Computed values

compound  space group  theory  largest longitudinal-mode acousto-optic figure of merit [10⁻¹⁵ s³/kg]  highest value of the Brillouin figure n⁷p²/(ρv) [10⁻⁹ m² s/kg]  mean refractive index change per unit pressure [10⁻³ per GPa]  maximum stress-optic coefficient [per TPa]
Dy2CF2  P-3m1  r2SCAN+rVV10  12.83  283.2  2.94  16.62